At the GGA-PBEsol level, CrN (space group I4/mmm) (+2.25% shear deformation between [110] and [001]) (remark: doubtful) shows a density of states within about 0.4 eV of the Fermi energy of 0.630 states/eV per atom. At the GGA-PBEsol level, α-GeTe (space group R3m) ((11-20) biaxial strain, ε = +0.8%) shows an ε⊥ (normal to the (11-20) plane) of -0.356 %.